Simulation summary

BaIn$_2$O$_4$ (Fd-3m, No. 227) was studied in r2SCAN meta-GGA, where its bulk modulus K equals 122 GPa.